DFT-PBEsol gives Hg substituting for In (site 1 of 2) in In2PbBr6 in R3 (1 in 8) a net spin magnetisation per cell of 1 μB and a maximum site-projected spin moment of 0.117 μB. DFT-r2SCAN predicts that BeZn2Hg2Te5 in Pm has a mean interatomic distance between zinc and its 4 nearest neighbouring atoms of 2.645 angstrom and a mean interatomic distance between mercury and its 4 nearest neighbouring atoms of 2.806 angstrom. DFT-HSE06 gives Pt replacing Ge (Pt_Ge) in L12 Ni3Ge in Pm-3m (on 1 of 8 sublattice sites) a density of states N(E) averaged over approximately E_F ± 0.4 eV of 0.604 states/eV per atom. DFT (LDA) predicts that the neutral Nb self-interstitial (Nb_i) in Sc2TaNbO8 in P2 (24-atom simulation cell) has a calculated max. energy gap near E_F of 1.852 eV and a calculated electronic gap between occupied and empty levels of 0.000 eV. DFT-r2SCAN predicts that Hf3Ti3Al2 in Pmm2 has a density of states N(E) averaged over approximately E_F ± 0.4 eV of 0.853 states/eV per atom. DFT-r2SCAN predicts that the YbPd2Si (010) surface in Pnma (t_film = 10.3 Å) has a vacuum work function of 3.81 eV. MACE-MPA-0 (machine-learned potential) gives LaLuCu2O5 in Cm a formation enthalpy of -2.32 eV/atom. DFT-HSE06 gives the Mg6Pd5Sn (010) surface in Immm (t_film = 10.0 Å) a calculated band gap of 0.00 eV. HSEsol predicts that O replacing N (O_N) in UNCl in P4/nmm (on 1 of 8 sublattice sites) has a net spin magnetisation per cell of 17 μB and a maximum site-projected spin moment of 1.716 μB. HISS gives the RbHgSbSe3 (001) surface in P21/c (t_film = 12.6 Å) an electron affinity (EA) of 2.62 eV. N12 predicts that a neutral O interstitial (O_i) in Zr4SnPN2 in P-6m2 (32-atom cell, μ_i = μ_i(pure element)) (remark: doubtful: it includes the strain energy of another functional's geometry) has a defect formation enthalpy ΔH_f of -2.35 eV. r²SCAN+SOC predicts that SrRuSn3 in I4mm has a mean atomic volume of 25.9 A^3/atom. DFT-PBEsol predicts that the Fr2ScAgCl6 (110) surface in Fm-3m (t_film = 7.3 Å) has a specific surface energy of 0.19 J m-2. DFT-PBEsol gives In7GaAl2P6As4 in C2 (remark: doubtful: it relaxed to a cell whose proportions differ from the given one's by over 8%) a conduction-band effective mass of 0.05 m0. DFT-HSE06 predicts that the (110) surface of MgZrPtAg in F-43m (4.6 Å film) (remark: doubtful: it includes the strain energy of another functional's geometry) has a specific surface energy of 1.26 J m-2. r²SCAN+D3(BJ)-ATM predicts that the Mg2Zn3Se5 (100) surface in I-4m2 (t_film = 4.1 Å) has a VBM depth below vacuum of 6.32 eV. DFT-PBEsol predicts that Zn replacing Cr (Zn_Cr) in Rb2NaCrCl6 in Fm-3m (on 1 of 4 sublattice sites) has a substitutional energy of 1.42 eV. DFT-PBEsol gives a neutral Zn-site vacancy (v_Zn) in V3Zn2N in P4132 (24-atom cell, μ_i = μ_i(pure element)) a defect formation enthalpy ΔH_f of 2.19 eV. HISS predicts that the (10-10) surface of Sc3ZnAl3Ge2 in P-62m (11.7 Å film) has a calculated band gap of 0.00 eV. DFT (LDA) gives TiTa4NbC6 in P3m1 a density of states N(E) averaged over approximately E_F ± 0.4 eV of 0.327 states/eV per atom. PET-OMat-S (machine-learned potential) predicts that Nb4AuAlC2 in P-6m2 has a formation enthalpy of -0.47 eV/atom. DFT-PBEsol gives a neutral As-site vacancy (V_As) (next to 1 B) in Al3B2As5 in Cm (30-atom cell, μ_i = μ_i(pure element)) a defect formation enthalpy ΔH_f of 3.05 eV. r²SCAN+rVV10 gives the (11-20) surface of Ta2Nb2CN in P3m1 (9.3 Å film) a specific surface energy of 3.50 J m-2. PBEsol+U predicts that SrLaTi2O6 in I-42m has a density of states N(E) averaged over approximately E_F ± 0.4 eV of 0.299 states/eV per atom.